Computed values

Formula & Theory & Remark & Charge on the platinum centre in the product by Hirshfeld partitioning [e] \\
\hline
the gas-phase oxidative addition Pt(CH2CHCH2)2 + HCl → PtH(CH2CHCH2)2Cl & ωB97X-D3(BJ) & a species has a lower, rearranged form & 0.45 \\
oxidative addition Pt(CH$_{3}$)$_{2}$(g) + PH$_{3}$(g) → PtH(CH$_{3}$)$_{2}$(PH$_{2}$)(g) & ωB97X-D3(BJ) & a species has a lower, rearranged form; a species is a high-lying triplet, not what would really form & 0.28 \\